First-principles data

Q: What does optB88-vdW give for ordered SnS1.5Te0.5 in Pm, no. 6?
A: The mean density of states in a window of roughly ±0.4 eV centred on E_F is 0.184 states/eV per atom.

Task: estimate the LDA result for Ti2Si3 in Fmmm, no. 69.
Answer: mean density of states in a window of roughly ±0.4 eV centred on E_F 0.362 states/eV per atom

Q: What does HSE give for Ag at the Mg position in Mg2Pt6B in Fm-3m, no. 225 (1 in 8)?
A: The mean density of states in a window of roughly ±0.4 eV centred on E_F is 0.412 states/eV per atom.

Q: What does LDA give for Ni2CuAl in R-3m?
A: The mean density of states in a window of roughly ±0.4 eV centred on E_F is 1.073 states/eV per atom and the max. atomic spin moment m_s is 0.015 μ_B.

Task: estimate the LDA result for a neutral Zr antisite on the Pd site (site 2 of 3) in Zr3Pd5 in P4/mmm, no. 123 (32-atom cell).
Answer: mean density of states in a window of roughly ±0.4 eV centred on E_F 0.733 states/eV per atom

Q: What does GGA-PBEsol give for As at the Bi position in NiBi2 in Pa-3, no. 205 (1 in 16)?
A: The mean density of states in a window of roughly ±0.4 eV centred on E_F is 0.522 states/eV per atom.

Task: estimate the r²SCAN result for a neutral Si vacancy defect (site 10 of 12) in Si6C in R3m, no. 160 (42-atom cell).
Answer: mean density of states in a window of roughly ±0.4 eV centred on E_F 0.178 states/eV per atom

Q: What does GGA-PBEsol give for VGeO4 in I-4, no. 82?
A: The mean density of states in a window of roughly ±0.4 eV centred on E_F is 0.368 states/eV per atom, the DOS spin polarization near E_F is 90.14 % and the max. atomic spin moment m_s is 0.739 μ_B.

Task: estimate the HSE result for TaW3Se5Te3 in P3m1, no. 156.
Answer: mean density of states in a window of roughly ±0.4 eV centred on E_F 0.187 states/eV per atom

Task: estimate the GGA-PBEsol result for a neutral O vacancy defect (3-fold site) in Ca2FeIrO6 in C2/m, no. 12 (40-atom cell) (remark: not the ground state).
Answer: mean density of states in a window of roughly ±0.4 eV centred on E_F 0.570 states/eV per atom, DOS spin polarization near E_F -16.08 %, net spin magnetic moment per cell 13.13 μ_B and max. atomic spin moment m_s 2.843 μ_B

Task: estimate the HSE result for SmNi2Si2 in I4/mmm.
Answer: mean density of states in a window of roughly ±0.4 eV centred on E_F 0.575 states/eV per atom, DOS spin polarization near E_F 60.82 % and max. atomic spin moment m_s 5.670 μ_B

Task: estimate the TPSS result for a neutral Pd vacancy (12-fold site) in Pd3Ge in I4/mcm (32-atom cell).
Answer: mean density of states in a window of roughly ±0.4 eV centred on E_F 0.357 states/eV per atom

Q: What does GFN1-xTB (tight binding) give for Chevrel-phase YMo6S8?
A: The mean density of states in a window of roughly ±0.4 eV centred on E_F is 0.596 states/eV per atom.

Task: estimate the GGA-PBEsol result for a neutral Ni vacancy defect (next to 12 Co) in MnCo5Ni2 in P4/mmm, no. 123 (32-atom cell).
Answer: mean density of states in a window of roughly ±0.4 eV centred on E_F 1.267 states/eV per atom, DOS spin polarization near E_F -24.10 %, net spin magnetic moment per cell 47.29 μ_B and max. atomic spin moment m_s 2.777 μ_B

Q: What does MGGAC give for TiMo3Se2Te6 in P3m1?
A: The mean density of states in a window of roughly ±0.4 eV centred on E_F is 0.218 states/eV per atom.

Task: estimate the LAK result for TiPdIn in P-62m, no. 189.
Answer: mean density of states in a window of roughly ±0.4 eV centred on E_F 0.691 states/eV per atom

Q: What does r²SCAN give for Br at the Se position (8-fold site) in CmSe2 in P4/nmm, no. 129 (1 in 16)?
A: The mean density of states in a window of roughly ±0.4 eV centred on E_F is 0.163 states/eV per atom, the DOS spin polarization near E_F is -9.88 % and the max. atomic spin moment m_s is 6.804 μ_B.

Q: What does GGA-PBEsol give for Y at the Sc position in Sc2PtPd in P4/mmm, no. 123 (1 in 16)?
A: The mean density of states in a window of roughly ±0.4 eV centred on E_F is 0.666 states/eV per atom.

Task: estimate the r²SCAN result for Sr2CaZn9 in C2/m, no. 12.
Answer: mean density of states in a window of roughly ±0.4 eV centred on E_F 0.437 states/eV per atom

Q: What does GGA-PBEsol give for Sn substituting for Ge (site 1 of 2) in Si4CGe3 in P-4m2 (1 in 12)?
A: The mean density of states in a window of roughly ±0.4 eV centred on E_F is 0.145 states/eV per atom.

Q: What does HSE give for Zn substituting for Ga (8-fold site) in Sr2Pt4PdGa3 in P-4m2 (1 in 12)?
A: The mean density of states in a window of roughly ±0.4 eV centred on E_F is 0.318 states/eV per atom.

Q: What does HSE give for NbSnS2Se2 in P-3m1?
A: The mean density of states in a window of roughly ±0.4 eV centred on E_F is 0.253 states/eV per atom.

Q: What does HSE give for Co7B3 in P63mc, no. 186 (remark: doubtful: the cells may be in different spin or electronic states, so their differences needn't come from the stated change)?
A: The mean density of states in a window of roughly ±0.4 eV centred on E_F is 0.175 states/eV per atom, the DOS spin polarization near E_F is 5.27 % and the max. atomic spin moment m_s is 1.832 μ_B.

Q: What does r²SCAN give for In at the Al position in γ-TiAl (1 in 16)?
A: The mean density of states in a window of roughly ±0.4 eV centred on E_F is 0.797 states/eV per atom.

Q: What does r²SCAN give for a neutral Zn interstitial in Ba3Pt4Zn7 in P-1 (28-atom cell)?
A: The mean density of states in a window of roughly ±0.4 eV centred on E_F is 0.406 states/eV per atom.

Task: estimate the GGA-PBEsol result for TaW4Al6 in Amm2, no. 38.
Answer: mean density of states in a window of roughly ±0.4 eV centred on E_F 0.511 states/eV per atom

Task: estimate the GGA-PBEsol result for Cd at the In position in Mg7In2Ga2 in C2/m, no. 12 (1 in 6).
Answer: mean density of states in a window of roughly ±0.4 eV centred on E_F 0.366 states/eV per atom

Task: estimate the LDA result for CrZrTaC3 in Imm2, no. 44.
Answer: mean density of states in a window of roughly ±0.4 eV centred on E_F 0.497 states/eV per atom, DOS spin polarization near E_F 35.78 % and max. atomic spin moment m_s 1.648 μ_B

Q: What does r²SCAN give for Sn8Ge4PbSi3 in Pm, no. 6?
A: The mean density of states in a window of roughly ±0.4 eV centred on E_F is 0.100 states/eV per atom and the E_mix (ref. Sn2GeSi and Sn2GePb, both R-3m) is -5.906 meV per atom.

Q: What does r²SCAN give for Zn at the Co position (site 9 of 11) in Co11Pd3 in P3m1, no. 156 (9.09% Zn)?
A: The mean density of states in a window of roughly ±0.4 eV centred on E_F is 0.715 states/eV per atom, the DOS spin polarization near E_F is -59.86 %, the net spin magnetic moment per cell is 19.03 μ_B and the max. atomic spin moment m_s is 1.946 μ_B.

Task: estimate the GGA-PBEsol result for Lu at the Nb position in NbS in P3m1, no. 156 (1 in 18).
Answer: mean density of states in a window of roughly ±0.4 eV centred on E_F 0.569 states/eV per atom

Task: estimate the GGA-PBEsol result for Zr3O in R-3c.
Answer: mean density of states in a window of roughly ±0.4 eV centred on E_F 0.609 states/eV per atom